DFT results

trigonal Ni₂Al₃ intermetallic in P3̄m1, trigonal, (101̄2) surface plane, outer planes as cut: Al/AlNi/AlNi/Al at depths of 0.0/0.7/1.3/2.0 Å, axes: 4.0 × 4.0 × 4.9 Å; rev-vdW-DF2 (remark: not checked against measurements); E_vac − EF 4.4 eV
orthorhombic platinum silicide PtSi (1 1 0) surface in Pnma, orthorhombic, outer planes as cut: Pt2/Si/Si/Pt at depths of 0.0/0.6/1.0/1.5 Å, axes: 5.7 × 3.6 × 6.0 Å; rev-vdW-DF2 (remark: not checked against measurements); E_vac − EF 5.1 eV; vs lab value: PtSi (Pnma): work function 5.4 eV (approximate mid-value of reported values)
tetragonal Al₃Ti intermetallic in I4/mmm, tetragonal, (1 0 1) surface plane, outer planes as cut: Al/Al/Al/Ti at depths of 0.0/0.9/1.8/2.6 Å, axes: 3.8 × 3.8 × 8.6 Å; optB88-vdW//rev-vdW-DF2 (remark: not checked against measurements); E_vac − EF 4.7 eV
tetragonal VAl₃ intermetallic in I4/mmm, tetragonal, (1 0 3) surface plane, outer planes as cut: Al/V/Al/Al at depths of 0.0/0.6/1.1/1.7 Å, axes: 3.8 × 3.8 × 8.3 Å; optB88-vdW//rev-vdW-DF2 (remark: not checked against measurements); E_vac − EF 4.5 eV
monoclinic CuAl intermetallic in C2/m, monoclinic, (1 1 0) surface plane, outer planes as cut: Al/Al/Cu/Al at depths of 0.0/0.5/0.9/1.3 Å, axes: 12.1 × 4.1 × 6.9 Å; rev-vdW-DF2 (remark: not checked against measurements); E_vac − EF 4.6 eV
Ir in Fm-3m, (112) surface, unreconstructed, vicinal to (111); r²SCAN+rVV10 on rescaled PBEsol geometries (remark: not checked against measurements); E_vac − EF 5.4 eV; vs lab value: Ir (fcc (A1), Fm-3m): work function 5.4 eV
cubic Cu in Fm3̄m, cubic, (111) cleavage with Bi replacing Cu atoms at the fracture plane, Γ_Bi = 4.52 nm⁻² (1 per 4 primitive 2D cells), cell charge q = 0, cut between atomic planes spaced by 2.06 Å, post-cleavage state with Bi on the geometry-optimized surface; r2SCAN meta-GGA; E_vac − EF (of the face with Bi) 4.1 eV
tetragonal molybdenum silicide Mo₅Si₃ (1 0 0) surface in I4/mcm, tetragonal, outer planes as cut: Mo2/Mo2Si2/Mo2/Si2 at depths of 0.0/0.7/1.5/2.4 Å, axes: 9.7 × 9.7 × 4.9 Å; r²SCAN+rVV10//rev-vdW-DF2 (remark: not checked against measurements); E_vac − EF 4.3 eV
orthorhombic titanium silicide TiSi (2 0 1) surface in Pnma, orthorhombic, outer planes as cut: Ti/Ti/TiSi/Si at depths of 0.0/0.1/0.7/1.3 Å, axes: 6.5 × 3.6 × 5.0 Å; RPBE//rev-vdW-DF2 (remark: not checked against measurements); E_vac − EF 3.2 eV
orthorhombic nickel silicide Ni₂Si (1 0 2) surface in Pnma, orthorhombic, outer planes as cut: Ni/Ni2/Ni/Ni at depths of 0.0/0.5/0.7/0.8 Å, axes: 5.0 × 3.7 × 7.0 Å; rev-vdW-DF2 (remark: not checked against measurements); E_vac − EF 4.9 eV; vs lab value: Ni2Si (Pnma): work function 4.79 eV (polycrystal)
orthorhombic rhodium silicide RhSi (1 1 1) surface in Pnma, orthorhombic, outer planes as cut: Si/Rh/Si2/Rh at depths of 0.0/0.2/0.3/0.4 Å, axes: 5.6 × 3.1 × 6.4 Å; r²SCAN+rVV10//rev-vdW-DF2 (remark: not checked against measurements); E_vac − EF 4.7 eV
W(110) surface alloy with 25 at.% Au in the outermost layer; RPBE (remark: the added element's arrangement is assumed); E_vac − EF 4.8 eV
Rh2Si in Pnma, (011) surface, outer planes as cut: Rh2/Si2/Si2/Rh2 at depths of 0.0/0.1/1.1/1.3 Å, axes: 5.5 × 3.9 × 7.4 Å; r²SCAN+rVV10//rev-vdW-DF2 (remark: not checked against measurements); E_vac − EF 4.5 eV
hexagonal Ru (21̄1̄0) surface in P6₃/mmc, hexagonal, vicinal, unreconstructed, terrace plane: (101̄0), terrace termination: short d12, edge termination: 2nd lowest PBEsol energy, min. CN: 5 (Ru); DFT (PBEsol) (remark: not checked against measurements); E_vac − EF 4.2 eV; vs lab value: Ru (hcp, P63/mmc): work function 4.68 eV (polycrystal)
cubic NiAl intermetallic in Pm3̄m, cubic, (100) surface, terminated by aluminum atoms,, unreconstructed surface; LDA on rescaled PBEsol geometries (remark: not checked against measurements); E_vac − EF 4.2 eV
clean Ta(110); PBEsol on r²SCAN+rVV10 geometries; E_vac − EF 4.9 eV